First-principles data

Q: What does DFT (PBEsol) give for a (11-20)-oriented surface of Y3AuZn2 intermetallic [P-3m1] (5.0-Å-thick slab)?
A: The surface energy is 1.16 J/m².

Task: estimate the DFT (PBEsol) result for the Bi3AsSe2(010) surface [C2/c] (6.9-Å-thick slab).
Answer: calculated band gap 0.00 eV